Al3PAsSb (No. 156) by PET-MAD-S 1.6 (machine-learned potential) (remark: without LO-TO splitting) → top optical phonon 416 cm-1